Computed values

Ga-doped rutile TiO2 with 2 Ga replacing Ti and 1 O vacancy per 8 formula units, (101) epilayer commensurately strained on MoO2, most stable atomic arrangement identified, sp. gr. P1 | DFT-PBEsol (remark: not checked against measurements; for one orientation of the dopants; the film keeps a shear from its dopants' order) | in-plane epitaxial strain applied through basal lattice constant a (positive for tension) 5.48 % | in-plane strain imposed via lattice parameter c (positive = tensile) -6.56 %